Computed values

crystal, space group, case, measured, method, remark, result
La₂Rh₄AgSn₃, "C222, orthorhombic", "Sb_Sn (8-fold site), 1 in 9", -, PBEsol, -, energy of substitution -0.16 eV
CaIrO3-type magnesium metasilicate, -, "Cr_Si, 25% Cr", "undoped MgSiO3 (enstatite, Pbca): band gap = 8.8 eV (300 K, normal-incidence specular reflectance)", HSE06, -, theoretical largest gap near EF 2.459 eV; theoretical E_gap (HOMO-LUMO) 2.459 eV; total magnetization of the cell 2 μ_B; largest single-site spin moment (m_max) 1.805 μ_B
Ag7Cu3, P4/mmm, -, -, PET-MAD-S 1.6 (machine-learned potential), without LO-TO splitting, highest optical phonon frequency at Γ 219 cm-1
CoCuSn₄, "R-3m, rhombohedral", "(11-20) surface plane, 4.4 Å film", -, SOGGA, -, electronic density of states near the Fermi level (within about 0.2 eV) 0.784 states/eV per atom
Na₂ZrTeO₆, "R-3, rhombohedral", -, -, MGGAC, -, median photon energy hν for optical transitions 10.21 eV
InGaSe₃, "Cmc2₁, orthorhombic", "atomically thin sheet, 1 layer", -, LDA, -, orientationally averaged effective hole mass (harmonic average) 0.493 m_e
MgCd₂S₃, "P-3m1, trigonal", "(10-10) surface plane, 13.1 Å film", -, HSE06, -, surface energy per unit area 0.91 J/m^2
Rb₂RuCl₅Br, "I4mm, tetragonal", "(100) surface plane, 3.5 Å film", -, HSEsol, -, electron affinity 5.17 eV